First-principles data

At the DFT-r2SCAN level, orthorhombic MgSiN₂ shows a lattice thermal conductivity in its best direction at 300 K by the Boltzmann equation in r2SCAN of 60.83 W/(m K). At the Ziman's formula (on r²SCAN's electron-phonon coupling, with PBEsol's spin-orbit correction) level, Sc5Sb4Te [C2/m] (spin-orbit: if heavy) shows a rise of the phonon-limited resistivity with temperature at 300 K in r2SCAN, with any correction for spin-orbit coupling of 0.370 % per K. According to DFT-r2SCAN, Tb5Ru2Te2 [Cmcm] has an energy of formation of -0.90 eV per atom. According to DFT-r2SCAN, Mo4 Sc3 [I4/mmm, no. 139] has a net moment of 0.00 μB per atom. According to DFT-r2SCAN, Ge1 Li2 O4 Pb1 [I-42m, no. 121] has an energy of formation of -1.88 eV per atom. At the DFT-r2SCAN level, Cs1 O2 Sm1 [P6₃/mmc, no. 194] shows an electronic permittivity by r2SCAN of 3.88. At the rev-vdW-DF2 level, Bi1 Se4 Te1 [P2/m, no. 10] shows a density of 6.55 g/cm³, an energy above competing phases of 88 meV/atom and a states at Fermi level of 0.49 per eV per atom. According to DFT-r2SCAN, the (103) N2 O1 Ti6 surface [P4₂/mnm, no. 136] has a work function of 3.10 eV.